- TiSnPt₂S₈ (titanium tin platinum sulfide) (P2/m): hybrid DFT (HSE06) calculated smallest direct gap 0.947 eV
- BaPbTi2O6 (Pmm2): hybrid DFT (HSE06) calculated smallest direct gap 3.483 eV